r2SCAN+U shifted to the HSE06 gap run on BaTi2(P2O7)2 (C2/c) finished: refractive index n at 47° from [100] (λ = 589 nm) = 1.70, refractive index for 589 nm light polarised parallel to the b-axis = 1.70, refractive index n for 589 nm light polarised at 34° to the c axis = 1.73